DFT-r2SCAN predicts that a Ga atom (bonded to 4 O; 3.88 Å from the defect) at an O vacancy holding two H (charge 0; as two H on metals; the missing O was bonded to 3 In and 1 Ga; nearest metals Ga at 1.9 Å, In at 2.3 Å, In at 2.4 Å, In at 2.8 Å and In at 3.6 Å) in InGaZnO4 in a low-density amorphous state at 5.53 g/cm³ (remark: not checked against measurements; a learned potential made the glass; includes a lasting rearrangement of the glass; with the core hole its sign may differ) has an initial-state Ga 1s binding-energy shift (relative to its element's mean in the defect-free film) of 0.16 eV and an initial-state Ga 1s binding-energy shift (relative to the same atom without the defect) of -0.14 eV.